Simulation summary

- 2D NbOFCl of NbOI<sub>2</sub> type with alternating Cl–F bridge order and metal pairing across Cl, fixed-lattice homogeneous switching: r²SCAN (remark: not checked against measurements) energy barrier for polarization switching 16.60 meV per 8-atom cell